Calculated properties

[HSEsol] InS, sheet: electron affinity χ = 4.2 eV
[PBE] Bi2SnTe4, ultrathin sheet: electron affinity χ = 3.8 eV
[PBEsol] Sb2SnTe4, ultrathin sheet: electron affinity χ = 4.3 eV
[PBEsol] ClPW, ultrathin sheet, under an in-plane biaxial strain of +1% (remark: doubtful): electron affinity χ = 5.5 eV
[PBEsol] WMoS4, sheet, +0.5% biaxial strain in its plane: electron affinity χ = 4.3 eV
[HSE03] ordered W0.5Mo0.5Se2, ultrathin sheet, under an in-plane biaxial strain of +1%: electron affinity χ = 3.7 eV
[r²SCAN+rVV10] MoSe2, ultrathin sheet, under an in-plane biaxial strain of -0.5%: electron affinity χ = 3.8 eV
[r2SCAN] HgAu2SiS4, sheet: electron affinity χ = 4.5 eV
[PBE+D3(BJ)] AsSbSe2Te, ultrathin sheet: electron affinity χ = 4.8 eV
[PBEsol] ClCrO, ultrathin sheet: electron affinity χ = 4.9 eV
[r²SCAN+D4] ordered InSe0.5S0.5, ultrathin sheet, under an in-plane biaxial strain of +2.4% (remark: doubtful): electron affinity χ = 4.5 eV
[r²SCAN+rVV10] S4SnZr, ultrathin sheet: electron affinity χ = 5.2 eV